Simulation summary

Within r²SCAN, Ti3Co4Al5 in Pm is found to have a mean atomic volume of 13.3 Å^3/atom.
elpasolite Cs2NaScF6 was studied in LDA, where its mean atomic volume equals 15.9 Å^3/atom.
Cu substituting for Cd in CdSiN2 in R3m (1 in 7) was studied in r²SCAN+rVV10 (remark: doubtful: it includes the strain energy of another functional's geometry), where its substitution energy E_sub equals -0.06 eV.
The (100) surface of In2AlAs3 in I-4m2 (8.4 Å film) was studied in r²SCAN, where its average nearest-neighbor distance equals 2.537 Å, its film thickness t from the outermost nuclear positions equals 6.914 Å and its minimum interatomic distance equals 2.427 Å.
Within r²SCAN, a (100)-oriented Fe2AlB2 MAB phase surface (5.8 Å thick layer) (remark: doubtful: it includes the strain energy of another functional's geometry) is found to have a specific surface energy of 3.16 J/m².
The (110) surface of HfSnS4 in Imma (5.1 Å film) was studied in GGA-PBE (remark: doubtful: it includes the strain energy of another functional's geometry), where its specific surface energy equals 0.33 J/m².
Within BLYP, a (010)-oriented Ta2O5 surface in Cmmm (13.1 Å thick layer) is found to have an electron affinity χ of 4.27 eV. Experimentally, Ta2O5 (phase not stated) has an electron affinity of 3.3 eV.
W4S5Te3 in Cm was studied in LDA, where its computed Eg equals 0.64 eV.
MgCd2Zn3Se6 in P31m was studied in PET-OMat-S (machine-learned potential), where its formation enthalpy equals -0.75 eV atom⁻¹.
Within GGA-PBE, Ta5WC6 in Cmmm is found to have a computed Eg of 0.00 eV.
A Si-on-Al substitution (SiAl) (site 3 of 3) in ordered Ga0.5Al0.5N in P3m1 (16.7% Si substitution) was studied in r²SCAN (remark: doubtful), where its total spin moment ms of the cell equals 0.433 μ_B and its largest on-site spin moment equals 0.109 μ_B.
A neutral Cu interstitial (Cu_i) in ordered In0.4Ga0.4Al0.2P in Cm (30-atom supercell, elemental reference states) was studied in MACE-MPA-0 (machine-learned potential), where its defect formation energy equals 1.51 eV.